Calculated properties

1. BaMgO2 (space group Pnma), (010) surface, 5.2 Å film: PBEsol calculated electronic band gap 1.98 eV